Simulation summary

1. cubic CdTe (F-43m, No. 216), shear plane (111), shear direction [11-2], remaining stresses zero: r2SCAN (remark: on a coarse k-mesh that may miss the band edges) band gap (at r2SCAN's highest stress) 0.23 eV
2. hexagonal GaN (P63mc, No. 186), WZ, hydrostatic tensile loading: r2SCAN (remark: on a k-mesh that may miss the band edges) computed band gap (at 0% mean linear strain) 2.31 eV, computed band gap (at 0.8% mean linear strain) 2.14 eV, computed band gap (at 2% mean linear strain) 1.90 eV, computed band gap (at 4% mean linear strain) 1.50 eV, computed band gap (at 6% mean linear strain) 1.11 eV, computed band gap (at 8% mean linear strain) 0.73 eV
3. the (-102) twin boundary in monoclinic ZrO2: HSE06 (remark: from thin grains and few k-points, so it can be tenths of an eV off) computed band gap 4.77 eV, highest occupied level relative to the bulk valence band maximum 0.29 eV, lowest empty level relative to the bulk conduction band minimum -0.17 eV
4. hexagonal SiC (P63mc, No. 186), 4H, compression ∥ [10-10], uniaxial stress condition: r2SCAN (remark: on a k-mesh that may miss the band edges) computed band gap (at 18% compressive strain) 0.00 eV, computed band gap (at 19% compressive strain) 0.00 eV, computed band gap (at 20% compressive strain) 0.00 eV
5. Ge (Fd-3m, No. 227), ordered alloy with Ti on 1 of 16 Ge sites, charge-neutral Ge15Ti cell with F-43m symmetry, under [111] uniaxial tensile stress, remaining stresses zero: HSE06 on r²SCAN geometries (remark: on a coarse k-mesh that may miss the band edges) band gap (from the highest filled to the lowest empty level, so zero if the guest adds carriers, at r2SCAN's highest stress) 0.00 eV
6. cubic AlAs (F-43m, No. 216), cleavage on the (110) plane, cleavage across an interplanar gap of 2.01 Å, exposing Al and As atoms on each side: r2SCAN (remark: on a k-mesh that may miss the band edges) computed band gap (at a rigid opening of 0.15 Å) 1.79 eV, computed band gap (at a rigid opening of 0.3 Å) 1.76 eV, computed band gap (at a rigid opening of 0.45 Å) 1.73 eV, computed band gap (at a rigid opening of 0.6 Å) 1.70 eV, computed band gap (at a rigid opening of 0.66 Å) 1.68 eV, computed band gap (at a rigid opening of 0.8 Å) 1.63 eV
7. monoclinic HfO2 (P21/c, No. 14), laterally constrained uniaxial deformation normal to (100), baddeleyite structure, a < b < c, monoclinic angle β = 100°: r2SCAN (remark: on a k-mesh that may miss the band edges) computed band gap (at 0% tensile strain) 4.55 eV, computed band gap (at 1.2% tensile strain) 4.53 eV, computed band gap (at 3% tensile strain) 4.49 eV, computed band gap (at 6% tensile strain) 4.37 eV, computed band gap (at 9% tensile strain) 4.24 eV
8. Si (Fd-3m, No. 227), ordered alloy with C on 1 of 32 Si sites, charge-neutral Si31C cell with I-43m symmetry, under [111] uniaxial tensile stress, remaining stresses zero: HSE06 on r²SCAN geometries (remark: on a coarse k-mesh that may miss the band edges) band gap (from the highest filled to the lowest empty level, so zero if the guest adds carriers, at r2SCAN's highest stress) 0.41 eV